- Co4 Fe4 Mn1 Ni1 [P4mm], +3% uniaxial strain along [110], other dimensions held: GAM DOS within ~0.2 eV of E$_{F}$ 1.026 states/eV per atom, spin polarization P close to the Fermi level -67.52 %, max. atomic spin moment m$_{s}$ 3.185 μB